First-principles data

Task: estimate the PET-OMAD-S (machine-learned potential) result for tetragonal Ga2AsBi [No. 122].
Answer: Voigt–Reuss–Hill shear modulus 27.14 GPa, Young's modulus (Voigt–Reuss–Hill average) 68.84 GPa, single-crystal elastic constant C11 74.52 GPa, single-crystal elastic constant C12 37.20 GPa, single-crystal elastic constant C13 37.65 GPa and single-crystal elastic constant C33 71.68 GPa

Q: What does EAM (force field) give for Pt4Co2PdNi [Amm2]?
A: The Voigt–Reuss–Hill shear modulus is 48.82 GPa, the Young's modulus (Voigt–Reuss–Hill average) is 136.2 GPa, the Poisson's ratio (Hill) is 0.395, the longitudinal sound speed in the polycrystalline material is 4.123 km/s, the aggregate shear-wave velocity VS is 1.719 km/s and the Debye temperature derived from elastic moduli is 244.0 K.

Task: estimate the PET-OMat-S (machine-learned potential) result for trigonal MgCdZn2Te4 [No. 156].
Answer: Voigt–Reuss–Hill shear modulus 15.65 GPa, Young's modulus (Voigt–Reuss–Hill average) 41.20 GPa, single-crystal elastic constant C11 58.34 GPa, single-crystal elastic constant C12 28.48 GPa, single-crystal elastic constant C13 22.26 GPa and single-crystal elastic constant C33 74.18 GPa

Q: What does PET-MAD-S 1.6 (machine-learned potential) give for monoclinic MgSc2HfN4 [No. 10]?
A: The Voigt–Reuss–Hill shear modulus is 163.1 GPa, the Young's modulus (Voigt–Reuss–Hill average) is 383.6 GPa, the Poisson's ratio (Hill) is 0.176, the longitudinal sound speed in the polycrystalline material is 8.004 km/s, the aggregate shear-wave velocity VS is 5.019 km/s and the Debye temperature derived from elastic moduli is 735.9 K.